Calculated properties

## HfZrTiZn in P4mm, tetragonal
DFT (r2SCAN) results
states at Fermi level with spin-orbit coupling: 0.91 per eV per atom
cohesive energy with spin-orbit coupling: 4.55 eV/atom

## K3CuPd2F9 in C2/m, monoclinic
r2SCAN+U results
formation energy: -2.2 eV per atom